Simulation summary

Q: What does transition-state theory on RPBE with r2SCAN+rVV10's prefactor give for a single Co adatom on Sn-substituted Cu(100) (Sn in 1/4 of the top layer) (remark: not checked against measurements; the adatom is metastable, as it's lower once it enters or rearranges the surface; the added element's arrangement is assumed; the prefactor is assumed, and may be tenfold off)?
A: The exchange frequency per pathway with a surface atom at 25 °C is 3.7e+07 s⁻¹, the exchange frequency per pathway with a surface atom at 100 °C is 3.9e+08 s⁻¹, the exchange frequency per pathway with a surface atom at 250 °C is 5.8e+09 s⁻¹ and the exchange frequency per pathway with a surface atom at 400 °C is 2.6e+10 s⁻¹.